Computed values

mBJ predicts that FrK2TaO4 (I-42m) (remark: doubtful) has a harmonic average of the effective mass of holes over crystal directions of 3.930 m0.

In experiments on MgSb2O6 (bystromite, P42/mnm), the refractive index is 1.885 (at 589 nm). r2SCAN+D3(BJ) gives MgSb2O6 (C2/m) a lowest Γ-point phonon frequency excluding acoustic modes (imaginary reported as negative) of -54.27 cm⁻¹, an average high-frequency dielectric constant of 3.716 and a mean long-wavelength refractive index of 1.928.